- NiCoSi2 (110) (No. 25), d_slab = 8.6 Å: DFT-PBE total magnetic moment per atom 0.00 Bohr magnetons per atom
- B2 FeCo (110), d_slab = 12.1 Å: DFT-PBE total magnetic moment per atom 2.28 Bohr magnetons per atom
- Cu2BaB2O6 (No. 140): SCAN (remark: not the ground state) total magnetic moment per atom 0.18 Bohr magnetons per atom
- Ni, (0001) film, roughly 12 Å in thickness, outermost Ni sites occupied by Au: DFT (LDA) total magnetic moment per atom 0.38 Bohr magnetons per atom
- AlNiCoRu (110) (No. 216), d_slab = 8.1 Å: DFT-PBEsol total magnetic moment per atom 0.53 Bohr magnetons per atom
- Na2MnCl4 (Pbam), (010) surface, 17.6 Å film: BLYP total magnetic moment per atom 0.71 Bohr magnetons per atom
- Co2FeMn (No. 123): DFT-PBEsol total magnetic moment per atom 2.21 Bohr magnetons per atom
- NiRuSi2, (110) film, roughly 8 Å in thickness, outermost Ru sites occupied by V: DFT-PBE total magnetic moment per atom 0.23 Bohr magnetons per atom